DFT results

Crystal & Symmetry & System & Functional & Remark & Result \\
\hline
CoRhSrAs2 & I-4m2, #119 & (100) slab, 3.9 Å film & HSE12 & doubtful: it includes the strain energy of another functional's geometry & E_surf 0.62 J/m^2 \\
CuPtCeLaMg4 & Amm2, #38 & - & PET-OMat-S (machine-learned potential) & - & B0 53 GPa \\